Simulation summary

Formula & Symmetry & Case & Functional & Remark & Result \\
\hline
AlN & P63mc & cleavage through a sheet of Cd on Al sites in the (10-10) plane, wurtzite structure, 1.62 Cd per nm² or 1 per 4 primitive cells of the plane, neutral cell, cut between atomic planes 1.79 Å apart, with Al and N outermost on both sides & PBEsol on rescaled r²SCAN geometries & not checked against measurements & change in the rigid work of separation per Cd atom (from the pure crystal's) -1.73 eV; peak traction (in rigid separation, estimated at r2SCAN's peak opening) 39.3 GPa; relative change in the peak traction (from the pure crystal's, estimated at r2SCAN's peak opening) -6.7 % \\
Ru(PF3) adsorbed on the Ru/Si-terminated (110) facet of RuSi with CsCl-type structure at an P precoverage of 6.2 per nm² & - & slab cell with a surface area of 0.97 nm² & rev-vdW-DF2 & - & net Bader charge on the adsorbate -0.35 e; work function change on adsorption 0.11 eV; highest harmonic wavenumber of the adsorbate 824 cm-1 \\
polar orthorhombic (Pca21) HfO2 with Y on 12.5% of the cation sites and compensating vacancies on 3.12% of the O sites, with the dopants filling adjacent cation planes in turn, normal to the polar phase's b axis & - & stress: 0, cell: Hf28Y4O62, polarization reversal path: lowest found without constraints, formula units switched: 32 & r²SCAN+rVV10 & not checked against measurements & switching barrier 46.6 meV per formula unit \\
near-interface C_O plus H in an a-Al2O3/a-InGa3Zn2O8 stack & - & a-InGa3Zn2O8 side of interface 1, d = 1.0 Å & HSE06 & one site in one model; includes a wider rearrangement of the stack; the passivant doesn't stay bonded at the defect; not checked against measurements & binding energy (positive if bound) relative to a free H atom (charge +1 before and after) 2.80 eV \\
cubic AlSb & - & Sc at the Al position, each chemical potential set to the energy per atom of the pure element & rev-vdW-DF2 with HSE06 band edges & not checked against measurements & formation energy with Fermi level in mid gap -0.04 eV; most stable charge with Fermi level in mid gap 0.00 e \\
amorphous In-Ga-Zn-O (In:Ga:Zn = 1:2:1) & - & O atom (bonded to 1 In and 2 Ga; 3.48 Å from the defect) at interstitial H (charge -1; as a hydroxyl; nearest metals Ga at 2.5 Å, Ga at 2.5 Å, Ga at 2.8 Å, In at 2.8 Å and In at 3.0 Å) & r2SCAN & not checked against measurements; a learned potential made the glass; it may ionize in a larger cell; metals trap two of the electrons, and in HSE06 such forms are almost never as stable as charge +1; includes a lasting rearrangement of the glass; without the cell's charged background, about 0.2 eV higher per unit of positive charge; with the core hole its sign may differ & initial-state O 1s binding-energy shift (relative to its element's mean in the defect-free film) 0.24 eV; initial-state O 1s binding-energy shift (relative to the same atom without the defect) 0.13 eV \\
Si-Si bond cleavage in Si(SiH3)2(OH)-SiH3 (a cluster model of silicon) by OH⁻ in aqueous solution & - & microsolvated by 4 extra waters, 1 mol/L etchant, associative route & ωB97M-V/SMD//B3LYP-D4 & this method missed its lab check & electronic energy of the product complex relative to the separated reactants -157.2 kJ/mol \\
one Cr adatom at the triangular-microfaceted B step of the Hf(0001) surface & - & - & r²SCAN+rVV10 & the slab's magnetism may be an artefact & energy at the step's foot relative to the terrace -0.481 eV \\
3C-SiC & F-43m & Ti on C's site, charge +1, 1 unpaired electron, Ti relaxed off the site, like an interstitial beside a vacancy & HSE06 & from a small supercell, whose images affect the defect strongly & distance from Ti to C (the 3 nearest C among the neighbors of Ti and of its starting site) 2.15 Å; stretching force constant between Ti and C (the 3 nearest C among the neighbors of Ti and of its starting site) 6.6 eV/Å²; distance from Ti to Si (the 3 nearest Si among the neighbors of Ti and of its starting site) 2.27 Å; stretching force constant between Ti and Si (the 3 nearest Si among the neighbors of Ti and of its starting site) 15.4 eV/Å²; distance from Ti to Si (the 4th nearest Si among the neighbors of Ti and of its starting site) 2.95 Å; stretching force constant between Ti and Si (the 4th nearest Si among the neighbors of Ti and of its starting site) -0.2 eV/Å² \\
Si(100)-(2×1), with one H on each dimer atom & - & etch step Br2(g) → Br (held as an anion, near the surface but with no covalent bond to it) + Br (on a further Si and a further Si), with the surface's Si-Si parted (the first reaction of Br2 near the Si-Si back bond of (*Si)2(*SiH)SiBr), 1.18 nm² cell & transition-state theory on rev-vdW-DF2//r²SCAN+rVV10 & r2SCAN+rVV10 missed its lab check on barriers; another bond may react more easily & log10 of the rate of crossing the barrier in s⁻¹ (from the gas at 1 Torr, per free site, 25 °C) 3.0; log10 of the rate of crossing the barrier in s⁻¹ (from the gas at 1 Torr, per free site, 250 °C) 2.4; log10 of the rate of crossing the barrier in s⁻¹ (from the gas at 1 Torr, per free site, 600 °C) 2.2; log10 of the rate constant of crossing the barrier in s⁻¹ (from the adsorbed state, 25 °C) 6.9; log10 of the rate constant of crossing the barrier in s⁻¹ (from the adsorbed state, 250 °C) 9.0; log10 of the rate constant of crossing the barrier in s⁻¹ (from the adsorbed state, 600 °C) 10.1 \\
wurtzite GaN & P63mc & Li–P complex (Li_Ga–P_N), charge -2, C3v symmetry, local vibrational mode: the 2nd highest of 7, mostly of atoms other than the defect's Li, 2-fold degenerate & RPBE at r²SCAN's lattice & may lie within the host's longitudinal optical band & harmonic wavenumber 743 cm-1 \\
low-density a-InGaZnO4 (ρ = 5.24 g/cm³) & - & O atom (neighbours Ga at 1.83 Å (which has 3 O), Ga at 1.84 Å (4 O), Zn at 2.03 Å (4 O); 3.08 Å from the defect) at an O vacancy holding one H (charge 0; as H on metal; the missing O was bonded to 1 In, 1 Ga and 1 Zn; nearest metals In at 1.5 Å, Ga at 1.8 Å, Zn at 2.2 Å, Zn at 3.4 Å and Zn at 3.5 Å) & HSE06 on r²SCAN geometries & a learned potential made the glass; this form is never the stable one in HSE06 & net s spin on the atom (in its PAW sphere) 0.009 electrons; net p spin on the atom (in its PAW sphere) 0.050 electrons \\